Computed values

Compound  System  Method  Remark  0 K thermochemical limit for the reaction [eV]
gas-phase ion-pair formation e⁻ + La(vinyl)Cl2 → La(vinyl)Cl⁺ + Cl⁻ + e⁻  -  r2SCAN-D4//ωB97X-D3(BJ)  not checked against measurements  7.11
dissociative electron capture by gaseous ReO2Cl to give ReO2 + Cl⁻  -  B2GP-PLYP-D3(BJ)//ωB97X-D3(BJ)  not checked against measurements  1.43
gas-phase dissociative electron attachment e⁻ + InHEt2 → InEt2⁻ + H  -  r2SCAN-D4//ωB97X-D3(BJ)  not checked against measurements  1.65
the gas-phase dissociative ionization e⁻ + SnHBr2 → SnHBr + Br⁺ + 2 e⁻  -  CCSD(T)//ωB97X-D3(BJ)  not checked against measurements  13.53
the gas-phase dissociative electron attachment e⁻ + CH2FCF2 → CF2 + CH2F⁻  parent molecule: 1,1,2-trifluoroethyl radical  CCSD(T)//ωB97X-D3(BJ)  not checked against measurements  2.15
the gas-phase dissociative electron attachment e⁻ + Me2SO → CH3SO + CH3⁻  parent molecule: dimethyl sulfoxide  r2SCAN-D4//ωB97X-D3(BJ)  not checked against measurements  2.12
dissociative electron capture by gaseous Ga(SiCl3)Cl2 to give Ga(SiCl3)Cl + Cl⁻  -  ωB97M-V//ωB97X-D3(BJ)  not checked against measurements  0.60
the gas-phase dissociative ionization e⁻ + SiH(OEt)2 → SiH(OEt) + OEt⁺ (rearranged) + 2 e⁻  -  r2SCAN-D4//ωB97X-D3(BJ)  not checked against measurements  9.83
H atom elimination from AsHF2 upon gas-phase electron capture to leave the AsF2⁻ anion  -  r2SCAN-D4//ωB97X-D3(BJ)  not checked against measurements  1.74
gas-phase dissociative ionization e⁻ + InMe2(NC4H8) → InMe2⁺ + NC4H8 + 2 e⁻  ligand: pyrrolidino  ωB97M-V//ωB97X-D3(BJ)  not checked against measurements  8.46
the gas-phase dissociative electron attachment e⁻ + SnF3(OH) → SnF3⁻ + OH  -  ωB97M-V//ωB97X-D3(BJ)  not checked against measurements  -0.54
gas-phase ion-pair formation e⁻ + Zn(Me-amd) → Zn⁺ + Me-amd⁻ + e⁻  Me-amd: N,N'-dimethylacetamidinato  B2GP-PLYP-D3(BJ)//ωB97X-D3(BJ)  not checked against measurements  8.82
gas-phase electron-impact dissociative ionization MoClBr4 + e⁻ → Cl⁺ + MoBr4 + 2e⁻  -  B2GP-PLYP-D3(BJ)//ωB97X-D3(BJ)  not checked against measurements  14.94
gas-phase electron-impact dissociative ionization ReOBr + e⁻ → Br⁺ + ReO + 2e⁻  -  B2GP-PLYP-D3(BJ)//ωB97X-D3(BJ)  not checked against measurements; a ground state's spin is unsure; lacks the spin-orbit correction  15.95
electron-induced breakup of a free WCl5(SH) molecule into structurally rearranged WCl4(SH)⁺, a neutral chlorine atom and 2 outgoing electrons  -  ωB97M-V//ωB97X-D3(BJ)  not checked against measurements  9.80
gas-phase ion-pair formation e⁻ + B(NMe2)2 → B(NMe2)⁺ + NMe2⁻ + e⁻  -  ωB97M-V//ωB97X-D3(BJ)  not checked against measurements  11.12
gas-phase dissociative electron attachment e⁻ + InMe(OtBu) → InMe + OtBu⁻  -  r2SCAN-D4//ωB97X-D3(BJ)  not checked against measurements  0.31
dissociative electron capture by gaseous InH3(OH2) to form the InH3⁻ anion and neutral H2O  -  CCSD(T)//ωB97X-D3(BJ)  not checked against measurements  -0.13
dissociative electron capture by gaseous HfH2 to give HfH + H⁻  -  CCSD(T)//ωB97X-D3(BJ)  not checked against measurements  2.11
gas-phase dissociative ionization e⁻ + ZnCl(NMe2) → Zn(NMe2) + Cl⁺ + 2 e⁻  -  B2GP-PLYP-D3(BJ)//ωB97X-D3(BJ)  not checked against measurements  17.41
gas-phase ion-pair formation e⁻ + GeHMeCl → GeHCl⁻ + CH3⁺ + e⁻  -  PBE0-D3(BJ)//ωB97X-D3(BJ)  not checked against measurements  10.48
gas-phase dissociative ionization e⁻ + Ta(NtBu)(NEtMe) → Ta(NtBu) + NEtMe⁺ (rearranged) + 2 e⁻  -  ωB97M-V//ωB97X-D3(BJ)  not checked against measurements  8.85
gas-phase ion-pair formation e⁻ + LaCl3(NCMe) → LaCl2(NCMe)⁺ + Cl⁻ + e⁻  NCMe: acetonitrile  PBE0-D3(BJ)//ωB97X-D3(BJ)  not checked against measurements  6.84
gas-phase dissociative electron attachment e⁻ + InMe(NMe2)2 → InMe(NMe2)⁻ + NMe2  -  ωB97M-V//ωB97X-D3(BJ)  not checked against measurements  0.88